DFT results

Task: estimate the DD-r2SCAN result for a substitutional technetium impurity at the aluminum site in AlN (aluminum nitride) (total magnetic moment 1 μB for q = +1 and 0 μB for q = 0) (remark: from an extrapolated curve; such barriers missed their lab check, and real ones can be far lower).
Answer: classical capture barrier from the configuration-coordinate curves (hole capture at charge 0) 2.47 eV